According to ωB97X-D3(BJ), gaseous AlH(NEt2)⁻ (singlet, anion of: (diethylamido)hydridoaluminium) has an Al Hirshfeld charge of -0.26 e, a net Hirshfeld charge on the single-atom hydrogen ligand of the central aluminum of -0.26 e and a Hirshfeld charge on the NEt2 ligand of -0.48 e.
According to ωB97X-D3(BJ), gaseous Al(O)H⁻ (doublet, anion of: hydridooxoaluminium) has an Al Hirshfeld charge of -0.04 e, an O Hirshfeld charge of -0.73 e, a H Hirshfeld charge of -0.23 e, an unpaired spin population on aluminum from Hirshfeld analysis of 0.74, an unpaired spin population on oxygen from Hirshfeld analysis of 0.13 and an unpaired spin population on hydrogen from Hirshfeld analysis of 0.13.
According to ωB97X-D3(BJ), gaseous AlMe2(SiMe3)⁻ (doublet, anion of: dimethyl(trimethylsilyl)aluminium) has an Al Hirshfeld charge of 0.04 e, a Hirshfeld charge per methyl ligand of -0.34 e, a Hirshfeld charge on the trimethylsilyl ligand of -0.37 e, an unpaired spin population on aluminum from Hirshfeld analysis of 0.71, a Hirshfeld fragment spin population per methyl ligand of 0.07 and a Hirshfeld spin population on the trimethylsilyl ligand of 0.15.
At the ωB97X-D3(BJ) level, gaseous AlMe3(NH3)⁺ (doublet, cation of: amminetrimethylaluminium) shows an Al Hirshfeld charge of 0.57 e, a least positive partial charge on a single methyl ligand from Hirshfeld population analysis of -0.11 e, a most positive net charge on a single CH3 ligand from Hirshfeld population analysis of 0.25 e, a Hirshfeld partial charge of the ammonia ligand of 0.40 e, an unpaired spin population on aluminum from Hirshfeld analysis of 0.12 and a Hirshfeld spin population per methyl ligand (minimum value) of 0.05.
According to ωB97X-D3(BJ), gaseous AlMe2(NiPr2) (name: (diisopropylamido)dimethylaluminium) has an Al Hirshfeld charge of 0.55 e, a Hirshfeld charge per methyl ligand of -0.20 e and a Hirshfeld charge on the diisopropylamido ligand of -0.16 e.
According to ωB97X-D3(BJ), gaseous AlMeCl⁻ (singlet, anion of: chloro(methyl)aluminium) has an Al Hirshfeld charge of -0.17 e, a methyl ligand charge (Hirshfeld) of -0.39 e and a Cl Hirshfeld charge of -0.43 e.
According to ωB97X-D3(BJ), gaseous AlH3(OH2) (name: aquatrihydridoaluminium) has an Al Hirshfeld charge of 0.29 e, an algebraically smallest Hirshfeld (stockholder) charge on one hydrogen atom bound solely to the central aluminum of -0.20 e, a highest Hirshfeld charge on a terminal H atom bonded to the central Al of -0.18 e and a Hirshfeld charge on the aqua ligand of 0.28 e.
According to ωB97X-D3(BJ), gaseous AlH(NEtMe2)⁺ (doublet, cation of: (ethyldimethylamine)hydridoaluminium) has an Al Hirshfeld charge of 0.52 e, a net Hirshfeld charge on the single-atom hydrogen ligand of the central aluminum of -0.11 e, a Hirshfeld charge on the ethyldimethylamine ligand of 0.59 e, an unpaired spin population on aluminum from Hirshfeld analysis of 0.78, a Hirshfeld spin on the terminal H bound directly to the central Al of 0.11 and a Hirshfeld spin population on the ethyldimethylamine ligand of 0.11.
At the ωB97X-D3(BJ) level, gaseous Al(OMe)2⁺ (singlet, cation of: dimethoxoaluminium) shows an Al Hirshfeld charge of 1.14 e and a net charge of each methoxo ligand from Hirshfeld analysis of -0.07 e.
According to ωB97X-D3(BJ), gaseous AlH2(tBu)⁻ (doublet, anion of: (tert-butyl)dihydridoaluminium) has an Al Hirshfeld charge of -0.07 e, a q_Hirshfeld of each terminal H on the central Al of -0.24 e, a Hirshfeld charge on the tert-butyl group of -0.45 e, an unpaired spin population on aluminum from Hirshfeld analysis of 0.79, an integrated spin density per monoatomic H ligand of the central Al (Hirshfeld partitioning) of 0.04 and a Hirshfeld spin population on the tert-butyl ligand of 0.13.
According to ωB97X-D3(BJ), gaseous Al(AsH3)⁻ (triplet, anion of: (arsine)aluminium) has an Al Hirshfeld charge of -0.77 e, a Hirshfeld charge on the arsine ligand of -0.23 e, an unpaired spin population on aluminum from Hirshfeld analysis of 1.45 and a Hirshfeld spin population on the arsine ligand of 0.55.
According to ωB97X-D3(BJ), gaseous AlMe(OH)⁺ (singlet, cation of: hydroxo(methyl)aluminium) has an Al Hirshfeld charge of 1.04 e, a methyl ligand charge (Hirshfeld) of 0.07 e and a q_Hirshfeld(OH) of -0.11 e.